| Compound | Case | Functional | Remark | k_B T² d ln k_des/dT for molecular desorption at 250 °C [eV] | Base-10 logarithm of the rate constant for desorption of the intact molecule in s⁻¹ at 150 °C | Base-10 logarithm of the rate constant for desorption of the intact molecule in s⁻¹ at 250 °C | Base-10 logarithm of the rate constant for desorption of the intact molecule in s⁻¹ at 350 °C |
|---|---|---|---|---|---|---|---|
| amorphous SiO2 with 4.1 Si-CH3 per nm² | Mo(CO)6 adsorbed, 1.45 nm² cell | transition-state theory on ωB97M-V//r2SCAN+rVV10 | not checked against measurements; one patch of a glass that a learned potential made; the slab may have a lower form | 0.48 | 11.0 | 12.1 | 12.8 |